Calculated properties

[r2SCAN] WSe3 (tungsten triselenide) (space group Pbcm): E_form = 0.02 eV/atom